Computed values

Formula & System & Functional & Remark & Result \\
\hline
amorphous HfO2 with 6.7 OH per nm² & reaction O-H* + Ru(EtCp)2 → O-Ru(EtCp)* + EtCpH (Ru(EtCp)2 = bis(ethylcyclopentadienyl)ruthenium) at a full inhibitor layer of acetylacetone (enol) (bound by Hacac + OH* → C5H7O2* + H2O; 3.3 per nm²), 1.19 nm² cell, gas at 10 Pa & transition-state theory on rev-vdW-DF2//r2SCAN+rVV10 & not checked against measurements; a surface atom is drawn up, over an unknown barrier; one patch of a glass that a learned potential made; with estimated vibrations & E_a,des of the gaseous product at 250 °C (Arrhenius) 0.65 eV; log10 k_des (k_des in s⁻¹) for the gaseous product at 250 °C 12.4 \\
amorphous SiO2 with 4.1 OH/nm² & reaction OH* + Si(OH)(OtBu)3 → C12H27O4Si* + H2O (Si(OH)(OtBu)3 = tris(tert-butoxy)(hydroxy)silane), 1.45 nm² supercell, gas pressure 10 Pa & transition-state theory on HSE06-D3(BJ)//r2SCAN+rVV10 & not checked against measurements; one patch of a glass that a learned potential made; the slab has a lower form; with estimated vibrations & E_a,des of the gaseous product at 250 °C (Arrhenius) 0.61 eV; log10 k_des (k_des in s⁻¹) for the gaseous product at 250 °C 6.3 \\
amorphous Si3N4 with 4.3 NH2 and 4.3 NH per nm², carrying the product of Mo(PhEt)2 → Mo(PhEt)* + PhEt & reaction Mo(PhEt)* + H2 → Mo(H2)* + PhEt (with further changes of bonds, with the co-reactant's H-H bond parted), 1.16 nm² cell, gas at 10 Pa & transition-state theory on optB88-vdW//r2SCAN+rVV10 & not checked against measurements; its edge-sharing tetrahedra may be unusually reactive; one patch of a glass that a learned potential made; other bonds change too; the precursor's own reaction is doubtful; the slab has a lower form & E_a,des of the gaseous product at 250 °C (Arrhenius) 0.55 eV; log10 k_des (k_des in s⁻¹) for the gaseous product at 250 °C 12.1 \\
amorphous TiO2 with 4.1 OH/nm² & reaction O-H* + SiMe2(NMe2)2 → O-SiMe2(NMe2)* + HNMe2 (SiMe2(NMe2)2 = bis(dimethylamino)dimethylsilane), 1.46 nm² supercell, gas pressure 10 Pa & transition-state theory on optB88-vdW//r2SCAN+rVV10 & not checked against measurements; one patch of a glass that a learned potential made & E_a,des of the gaseous product at 250 °C (Arrhenius) 0.65 eV; log10 k_des (k_des in s⁻¹) for the gaseous product at 250 °C 9.6 \\
amorphous Al2O3 with 7.2 OH/nm² & reaction O-H* + Hf(OtBu)4 → O-Hf(OtBu)3* + tBuOH (Hf(OtBu)4 = tetrakis(tert-butoxo)hafnium), 2.22 nm² supercell, gas pressure 10 Pa & transition-state theory on r2SCAN+rVV10 & not checked against measurements; one patch of a glass that a learned potential made; other bonds change too; the slab has a lower form & E_a,des of the gaseous product at 250 °C (Arrhenius) 0.64 eV; log10 of the frequency factor for desorption of the gaseous product in s⁻¹ at 250 °C 19.1; log10 k_des (k_des in s⁻¹) for the gaseous product at 250 °C 12.9 \\
AlN(0001), with NH2 on three in four of the top Al atoms and NH3 on the rest & reaction N-H* + SiMe2(NMe2)2 → N-SiMe2(NMe2)* + HNMe2 (SiMe2(NMe2)2 = bis(dimethylamino)dimethylsilane), 1.00 nm² cell, gas at 10 Pa & transition-state theory on ωB97M-V//r2SCAN+rVV10 & not checked against measurements; includes a surface proton's move; the polar slab has an unscreened field & E_a,des of the gaseous product at 250 °C (Arrhenius) 0.42 eV; log10 k_des (k_des in s⁻¹) for the gaseous product at 250 °C 11.8 \\
bare (100) face of TiN & reaction C2H3O2* → CH3* + CO2 at a full inhibitor layer of acetic acid (bound by AcOH → C2H3O2* + ½ H2; 5.6 per nm²), 1.78 nm² of surface per supercell & transition-state theory on r2SCAN+rVV10 & this method missed its lab check on layers' densities and losses; with estimated vibrations & E_a,des of the gaseous product at 250 °C (Arrhenius) 0.62 eV; log10 of the frequency factor for desorption of the gaseous product in s⁻¹ at 250 °C 16.1; log10 k_des (k_des in s⁻¹) for the gaseous product at 250 °C 10.1 \\
amorphous Ta2O5 with 4.7 OH/nm² & reaction O-H* + Ru(EtCp)2 → O-Ru(EtCp)* + EtCpH (Ru(EtCp)2 = bis(ethylcyclopentadienyl)ruthenium) at a full inhibitor layer of bis(dimethylamino)dimethylsilane (bound by SiMe2(NMe2)2 + H* → SiC4H12N* + C2H7N; 3.1 per nm²), less one molecule per cell,, 1.27 nm² supercell, gas pressure 10 Pa & transition-state theory on optB88-vdW//r2SCAN+rVV10 & not checked against measurements; one patch of a glass that a learned potential made; the slab has a lower form; with estimated vibrations & E_a,des of the gaseous product at 250 °C (Arrhenius) 1.35 eV; log10 k_des (k_des in s⁻¹) for the gaseous product at 250 °C 6.6 \\
a-MoO3 surface (4.1 OH nm⁻²) representing the native oxide of molybdenum & reaction Ru(tmm)(CO)3 → Ru(tmm)(CO)2* + CO (Ru(tmm)(CO)3 = tricarbonyl(trimethylenemethane)ruthenium) at a full inhibitor layer of 3-hexyne (bound by hexyne + H* → C6H11*; 2.7 per nm²), 1.46 nm² supercell, gas pressure 10 Pa & transition-state theory on r2SCAN+rVV10 & not checked against measurements; one patch of a glass that a learned potential made; with estimated vibrations & E_a,des of the gaseous product at 250 °C (Arrhenius) 0.10 eV; log10 of the frequency factor for desorption of the gaseous product in s⁻¹ at 250 °C 13.9; log10 k_des (k_des in s⁻¹) for the gaseous product at 250 °C 12.9 \\
clean W(110) & reaction C4H9* + H2 → C4H10 + H* at a full inhibitor layer of butanethiol (bound by BuSH → C4H9* + S* + ½ H2; 2.7 per nm²), 1.48 nm² supercell, gas pressure 10 Pa & transition-state theory on r2SCAN+rVV10 & this method missed its lab check on layers' densities and losses & E_a,des of the gaseous product at 250 °C (Arrhenius) 0.47 eV; log10 of the frequency factor for desorption of the gaseous product in s⁻¹ at 250 °C 15.6; log10 k_des (k_des in s⁻¹) for the gaseous product at 250 °C 11.1 \\
hydroxylated m-ZrO2(-111), bridging OH coverage 4.5 nm⁻² & reaction OH* + aniline → NHPh* + H2O, 1.33 nm² supercell, gas pressure 10 Pa & transition-state theory on r2SCAN+rVV10 & not checked against measurements & E_a,des of the gaseous product at 250 °C (Arrhenius) 1.17 eV; log10 of the frequency factor for desorption of the gaseous product in s⁻¹ at 250 °C 16.9; log10 k_des (k_des in s⁻¹) for the gaseous product at 250 °C 5.5 \\
bare (110) face of NiAl & reaction [C6H6N]* + MoCl5 → Cl* + [C6H6N]MoCl4 at a full inhibitor layer of aniline (bound by aniline → C6H6N* + ½ H2; 4.3 per nm²), 0.92 nm² supercell, gas pressure 10 Pa & transition-state theory on optB88-vdW//r2SCAN+rVV10 & not checked against measurements; other bonds change too; with estimated vibrations & E_a,des of the gaseous product at 400 °C (Arrhenius) 1.15 eV; log10 k_des (k_des in s⁻¹) for the gaseous product at 400 °C 10.4 \\